Calculated properties

CaCuSn [#44] was studied in r²SCAN, where its E_f equals -0.50 eV atom⁻¹. Within GGA-PBE, barium fluorozirconate (BaZrF6) [#225] is found to have an E_f of -3.85 eV atom⁻¹. Cl9Cs3Lu2 [#160] was studied in r2SCAN+rVV10, where its E_f equals -2.59 eV atom⁻¹. Within r²SCAN, CsAu2As [Imma] is found to have an E_f of -0.42 eV atom⁻¹. Within r2SCAN+rVV10, AgSbS2 [C2/c] is found to have an E_f of -0.25 eV atom⁻¹. In experiments on AgSbS2 (phase not stated), the formation enthalpy is -103 kJ/mol (298 K, EMF). Within GGA-PBE, B4DyOs4 [#86] is found to have an E_f of -0.37 eV atom⁻¹. CuF14Ti2Zn2 [#4] was studied in r2SCAN+U, where its E_f equals -3.02 eV atom⁻¹. Within r²SCAN, CrF4Rb [#127] is found to have an E_f of -3.14 eV atom⁻¹. Within HSE, AsBO6Ti [#46] is found to have an E_f of -2.20 eV atom⁻¹. BrClHf [#12] was studied in r2SCAN+rVV10, where its E_f equals -1.55 eV atom⁻¹. Be2H2Ti [#191] was studied in GGA-PBE, where its E_f equals -0.15 eV atom⁻¹. Within GGA-PBE, Cs3NaSe [Pm-3m] is found to have an E_f of -0.58 eV atom⁻¹. copper(I) perrhenate (CuReO4) [#2] (spin-paired calculation) was studied in r²SCAN, where its E_f equals -1.39 eV atom⁻¹. Within HSE, RbKSn2Bi2 [P3m1] is found to have an E_f of -0.30 eV atom⁻¹. SmPdSn [P-62m] was studied in GGA-PBE, where its E_f equals -0.92 eV atom⁻¹. Within r²SCAN, lithium strontium vanadate (LiSrVO4) [#33] is found to have an E_f of -2.89 eV atom⁻¹.